With WC, we obtain for BeO in P42/mnm a calculated largest Eg near the Fermi energy of 7.179 eV and a calculated HOMO-LUMO gap of 7.179 eV. When BeO (adamantine) is measured, the band gap is 10.5 eV (300 K).
Calculations on I at the Cl position in tetragonal ordered LiCl0.5Br0.5 in I-42d (1 of 8 replaced) with PBEsol yield a calculated largest Eg near the Fermi energy of 4.445 eV and a calculated HOMO-LUMO gap of 4.445 eV.
Calculations on trigonal Al5GaAs2Sb4 in P3m1 with HISS yield a calculated largest Eg near the Fermi energy of 1.106 eV and a calculated HOMO-LUMO gap of 1.106 eV.
With HSE06, we obtain for a sheet of SiP a calculated largest Eg near the Fermi energy of 2.381 eV and a calculated HOMO-LUMO gap of 2.381 eV.
With HISS, we obtain for a sheet of HfS2 a calculated largest Eg near the Fermi energy of 2.609 eV and a calculated HOMO-LUMO gap of 2.609 eV.
Calculations on a neutral I vacancy (site 2 of 2) in Na2TlBiI6 in R3 (30-atom cell) with HSE06 yield a calculated largest Eg near the Fermi energy of 1.524 eV, a calculated HOMO-LUMO gap of 1.524 eV, a total magnetic moment per cell of 1 Bohr magnetons and a maximum site-projected spin moment of 0.477 Bohr magnetons.
Calculations on tetragonal AuCs2H5 in I4mm with r²SCAN yield a calculated largest Eg near the Fermi energy of 1.759 eV and a calculated HOMO-LUMO gap of 1.634 eV.
Calculations on Se at the O position (next to 3 Ga) in trigonal Ga2ZnGeO6 in P-3m1 (1 of 24 replaced) with HSE06 yield a calculated largest Eg near the Fermi energy of 1.102 eV and a calculated HOMO-LUMO gap of 1.102 eV.
Calculations on neutral interstitial Pd in orthorhombic PdFr2Se2 in Immm (40-atom host supercell) with HSE06 yield a calculated largest Eg near the Fermi energy of 1.569 eV and a calculated HOMO-LUMO gap of 1.569 eV.
With r²SCAN, we obtain for vanadium at the Pb position in clausthalite (PbSe) (1 of 16 replaced) a calculated largest Eg near the Fermi energy of 0.306 eV and a calculated HOMO-LUMO gap of 0.306 eV. In experiments on undoped PbSe (Fm-3m), the band gap is 0.27 eV (approximate).
Calculations on a neutral Cd vacancy in Cd2HgZnSe4 in P-4m2 (32-atom cell) with HSE06 (remark: doubtful: the run may have ended in a false, metastable or unconverged electronic or spin state) yield a calculated largest Eg near the Fermi energy of 1.143 eV.
Calculations on Si at the Tl position in tetragonal InTlCu2S4 in I-4 (1 of 4 replaced) with HSE06 yield a calculated largest Eg near the Fermi energy of 0.624 eV and a calculated HOMO-LUMO gap of 0.000 eV.